## methylated a-SiO$_{2}$ representing SiOCH, with surface densities of 2.8 nm⁻² for Si-CH$_{3}$ and 1.4 nm⁻² for OH, reaction O-H* + Hf(OiPr)4 → O-Hf(OiPr)3* + iPrOH (Hf(OiPr)4 = tetraisopropoxohafnium), 1.45 nm² cell, gas at 10 Pa
transition-state theory on ωB97M-V//r2SCAN+rVV10 results
remark: r2SCAN+rVV10 missed its lab check on sticking probabilities; one patch of a glass that a learned potential made; the slab may have a lower form
Arrhenius activation energy at 250 °C, relative to the adsorbed state: 0.20 eV
log10(k/s⁻¹) from the adsorbed state at 250 °C: 11.1
base-10 logarithm of the reverse rate coefficient in s⁻¹ at 250 °C: 6.7
log10 of the reactive uptake coefficient at 250 °C: 0.0

## a-Si$_{3}$N$_{4}$ with 4.3 NH$_{2}$/nm² and 4.3 NH/nm², reaction N-H* + Ru(EtCp)2 → N-Ru(EtCp)* + EtCpH (Ru(EtCp)2 = bis(ethylcyclopentadienyl)ruthenium) at a full inhibitor layer of benzoic acid (bound by PhCOOH + NH2* → C7H5O2* + NH3; 4.3 per nm²), 1.16 nm² cell, gas at 10 Pa
transition-state theory on rev-vdW-DF2//r2SCAN+rVV10 results
remark: not checked against measurements; from a constrained structure, not a true saddle; its edge-sharing tetrahedra may be unusually reactive; one patch of a glass that a learned potential made; the slab has a lower form; with estimated vibrations
Arrhenius activation energy at 250 °C, relative to the adsorbed state: 9.90 eV
log10(k/s⁻¹) from the adsorbed state at 250 °C: -82.4
log10 of the reactive uptake coefficient at 250 °C: -95.6